{"formula": "ZnInGaO4", "sg": "R3m", "case": "B on Zn's site, ordered model, charge +1, no free-carrier scattering, 1e20 defects/cm³, averaged over directions", "xc": "PBEsol (partly with r2SCAN force constants) + T-matrix and Boltzmann transport", "remark": "the same calculation in r2SCAN missed its lab check on dopants that give free carriers; the real, disordered material conducts heat much less well", "lattice thermal conductivity κ_L at 300 K in the mass-only approximation for defect scattering [W/(m K)]": 21.9}